Calculated properties

- (0001) surface of LaF₃, ligand transfer F* + SiHCl(CH3)2 → Cl* + SiHF(CH3)2, which hands Cl to a top La atom (originally bonded to 9 F), 1.33 nm² cell: r2SCAN+rVV10 atomic charge of the reacting La atom at the transition state from Bader analysis 2.38 e, atomic charge of the reacting F atom at the transition state from Bader analysis -0.86 e, atomic charge of the reacting Si atom at the transition state from Bader analysis 2.95 e, atomic charge of the reacting Cl atom at the transition state from Bader analysis -0.76 e